TiO2(B) in C2/m
functional: GGA-PBEsol
minimum nearest-neighbour distance for Ti: 1.764 Å